| Formula | Symmetry | Method | Density of states N(E) averaged over approximately EF ± 0.2 eV [states/eV per atom] |
|---|---|---|---|
| Ag3W5 | C2/m | LDA | 0.744 |